At the rev-vdW-DF2 level, NH2 adsorbed on Ru(0001) precovered with 1.3 dmbd per nm² (1.59 nm² cell, dmbd: 2,3-dimethylbutadiene) shows a nearest surface Ru distance from adsorbate N of 2.11 Å and an internal N-H bond length of the adsorbate of 1.02 Å.